## zinc-blende gallium monoarsenide (F-43m, #216), B-on-As substitution (BAs), charge state 0, C_3v symmetry
HSE06 at r2SCAN's lattice results
mean B–Ga distance over 3 neighbors of the defect B atom in a 64-site cell with one k-point: 2.090 Å